Compound; System; Functional; Remark; Result
V_O near the a-HfO₂/a-InGaZn₄O₇ interface; mixed Ga/Zn coordination (1 Ga, 3 Zn), 2.7 Å inside a-InGaZn₄O₇ from interface 1; hybrid DFT (HSE06); "one site in one model; one charge is only metastable; includes a wider rearrangement of the stack; not converged with the cell's size; a lower structure may be missing; this method missed its lab check; includes rebonding"; "vertical trap level ET − EV(a-InGaZn₄O₇) for charge +1 → +2 1.62 eV; relaxation energy after the vertical transition from charge +1 to +2 1.97 eV; offset ΔQ of the potential energy minima in the configuration coordinate diagram, +2/+1 17.3 amu^½ Å"
an O vacancy near the interface of amorphous Al2O3 on amorphous InGaZn4O7; 6.4 Å into the amorphous InGaZn4O7 from interface 1, at a site bonded to 1 Ga + 1 In + 2 Zn; hybrid DFT (HSE06); "one site in one model; a metastable level; the glass itself may hold the carrier; this method missed its lab check; includes rebonding"; "vertical trap level ET − EV(a-InGaZn₄O₇) for charge +1 → 0 2.76 eV; relaxation energy after the vertical transition from charge +1 to 0 0.96 eV; vertical trap level ET − EV(a-InGaZn₄O₇) for charge 0 → +1 0.72 eV; relaxation energy after the vertical transition from charge 0 to +1 1.07 eV; offset ΔQ of the potential energy minima in the configuration coordinate diagram, +1/0 6.1 amu^½ Å"